DFT results

S3 Se1 [Im$\bar{3}$m]
functional: PBEsol
remark: doubtful: the cell and its end members may not have kept one structure
energy of mixing from Se and S in the Pm-3m structure: 7.119 meV/atom

S1 Se3 [Im$\bar{3}$m]
functional: rev-vdW-DF2
remark: doubtful: the cell and its end members may not have kept one structure
energy of mixing from Se and S in the Pm-3m structure: 6.815 meV/atom